DFT results

Compound; Symmetry; Method; Result
orthorhombic LiHo(CN₂)₂; Pbcn, No. 60; r²SCAN+rVV10; "density 4.15 g/cm³; energy above competing phases 18 meV/atom"
Sc3GeB; Pm-3m; GGA-PBE; "density 3.79 g/cm³; energy above competing phases 178 meV/atom; cohesive energy 4.99 eV/atom; states at Fermi level 0.26 per eV per atom"
rhombohedral Fe₆N₅; R-3m, No. 166; r²SCAN; "density 5.67 g/cm³; cohesive energy 4.77 eV/atom; states at Fermi level 0.336 per eV per atom"
monoclinic Mn₅CuAu₃; C2, No. 5; r²SCAN; "density 11.20 g/cm³; energy above competing phases 42 meV/atom; cohesive energy 3.63 eV/atom; states at Fermi level 0.28 per eV per atom"